| compound | system | method | remark | result |
|---|---|---|---|---|
| gaseous COBr | name: bromooxocarbon | binary-encounter-Bethe (BEB) theory on G0W0 levels//ωB97X-D3(BJ) | this method missed its lab check | peak total electron-impact ionization cross section 7.11 Å² |
| gaseous SO2Br | name: bromodioxosulfur | binary-encounter-Bethe (BEB) theory on G0W0 levels//ωB97X-D3(BJ) | this method missed its lab check | peak total electron-impact ionization cross section 9.54 Å² |
| gaseous SiBr(OMe)2 | name: bromodimethoxosilicon | binary-encounter-Bethe (BEB) theory on Hartree-Fock orbitals with an ωB97M-V threshold | this method missed its lab check | peak total electron-impact ionization cross section 14.7 Å² |
| gaseous GeClI2 | name: chlorodiiodogermyl radical | binary-encounter-Bethe (BEB) theory on G0W0 levels//ωB97X-D3(BJ) | this method missed its lab check | peak total electron-impact ionization cross section 18.0 Å² |
| gaseous GeI3 | name: triiodogermyl radical | binary-encounter-Bethe (BEB) theory on G0W0 levels//ωB97X-D3(BJ) | this method missed its lab check | peak total electron-impact ionization cross section 20.6 Å² |
| gaseous HNiPr2 | name: diisopropylamine | binary-encounter-Bethe (BEB) theory on G0W0 levels//ωB97X-D3(BJ) | this method missed its lab check | peak total electron-impact ionization cross section 20.4 Å² |
| gaseous (SiMeCl2)2 | name: 1,1,2,2-tetrachloro-1,2-dimethyldisilane | binary-encounter-Bethe (BEB) theory on G0W0 levels//ωB97X-D3(BJ) | this method missed its lab check | peak total electron-impact ionization cross section 25.8 Å² |
| gaseous InH3(AsH3) | name: (arsine)trihydridoindium | binary-encounter-Bethe (BEB) theory on Hartree-Fock orbitals with an ωB97M-V threshold | this method missed its lab check | peak total electron-impact ionization cross section 10.5 Å² |
| gaseous (SiF3)2O | name: hexafluorodisiloxane | binary-encounter-Bethe (BEB) theory on G0W0 levels//ωB97X-D3(BJ) | this method missed its lab check | peak total electron-impact ionization cross section 11.9 Å² |
| gaseous SiCl3(StBu) | name: (tert-butanethiolato)trichlorosilane | binary-encounter-Bethe (BEB) theory on G0W0 levels//ωB97X-D3(BJ) | this method missed its lab check | peak total electron-impact ionization cross section 28.1 Å² |
| gaseous Se(tBu)2 | name: bis(tert-butyl)selenium | binary-encounter-Bethe (BEB) theory on Hartree-Fock orbitals with an ωB97M-V threshold | this method missed its lab check | peak total electron-impact ionization cross section 25.6 Å² |
| gaseous Sn(OMe)4 | name: tetramethoxotin | binary-encounter-Bethe (BEB) theory on Hartree-Fock orbitals with an ωB97M-V threshold | this method missed its lab check | peak total electron-impact ionization cross section 20.7 Å² |
| gaseous TaCl5(SMe2) | name: pentachloro(dimethyl sulfide)tantalum | binary-encounter-Bethe (BEB) theory on G0W0 levels//ωB97X-D3(BJ) | not checked against measurements | peak total electron-impact ionization cross section 32.0 Å²; electron energy at the peak of the ionization cross section 68 eV |
| gaseous Cr(C2H4)(CO)4 | name: tetracarbonyl(ethylene)chromium | binary-encounter-Bethe (BEB) theory on G0W0 levels//ωB97X-D3(BJ) | not checked against measurements | peak total electron-impact ionization cross section 22.1 Å²; electron energy at the peak of the ionization cross section 88 eV |
| gaseous HfCpH2 | name: (cyclopentadienyl)dihydridohafnium | binary-encounter-Bethe (BEB) theory on G0W0 levels//ωB97X-D3(BJ) | not checked against measurements | peak total electron-impact ionization cross section 18.1 Å²; electron energy at the peak of the ionization cross section 66 eV |
| gaseous BF2(NH2) | name: aminodifluoroborane | binary-encounter-Bethe (BEB) theory on Hartree-Fock orbitals with an ωB97M-V threshold | this method missed its lab check | peak total electron-impact ionization cross section 5.56 Å² |